- hydroxylated α-cristobalite SiO2(101) (single silanols, 4.9 OH/nm²), band of the O-H stretch of OH bonded to Si (the higher in wavenumber of 2 such; one mode per cell) at the reacting site after the step O-SiMe3* + Si2Cl6 → O-Si(SiCl3)Cl2* + SiMe3Cl (earlier: SiMe3(NMe2) binds at O-H and loses NMe2 as HNMe2; SiCl3 = trichlorosilyl), 1.6 nm² surface cell: rev-vdW-DF2 (remark: such values missed their lab check in r2SCAN+rVV10; the product may have lower forms) harm. freq. 3710 1/cm